First-principles data

Crystal  Space group  System  Method  Remark  Result
MgGaAs  C2  (001) surface, 7.5 Å film  DFT (r2SCAN)  -  work function 3.21 eV
MgHgGa2Al2S6Se2  P1  -  DFT-PBEsol  -  mean electron effective mass 0.21 electron masses
GaN  -  (110)-oriented slab, ~8 Å thick, outermost Ga replaced by Al  hybrid DFT (HSE06)  doubtful  calculated band gap 0.96 eV
Sr2Au2Bi  P4/mbm, #127  -  r2SCAN+SOC  -  density of states within about 0.4 eV of the Fermi level 0.476 states/eV per atom
Sr3Pd4Bi2Sb2  P-3m1, #164  substitutional tin impurity at the antimony site (SnSb), 16.7% Sn-doped  hybrid DFT (HSE06)  -  density of states within about 0.4 eV of the Fermi level 0.301 states/eV per atom
BaCa2Sn  Cmcm  -  DFT-PBEsol  -  bulk modulus 23 GPa
Nb5Si3  P63/mcm, #193  substitutional arsenic impurity at the niobium site (AsNb) (8-fold site), sublattice concentration 1/20  DFT (r2SCAN)  -  substitution energy 2.70 eV
(10-10)-oriented HfRh3Ge2 surface  P63/mmc, #194  7.3 Å thin film  r2SCAN+SOC  -  work function 4.70 eV
(110)-oriented SrMg2Au surface  Cmcm, #63  12.3 Å thin film  hybrid DFT (HSE06)  -  density of states within about 0.2 eV of the Fermi level 0.601 states/eV per atom
Ba2Ti2O5  P4/mmm, #123  neutral missing titanium atom (VTi), 36-atom supercell  DFT-PBEsol  -  density of states within about 0.4 eV of the Fermi level 0.312 states/eV per atom
MnRuFeAl  R3m  -  PBEsol+DMFT  -  largest lasting moment of a d shell in the paramagnet 2.579 μB; largest instantaneous moment of a d shell 2.972 μB
Pt3Se4Te2  -  substitutional bismuth impurity at the platinum site (BiPt) (next to 3 Se and 3 Te) in a sheet, sublattice concentration 1/9  MS2  -  net spin moment of the cell 0.999 μB; largest spin moment on one atom 0.097 μB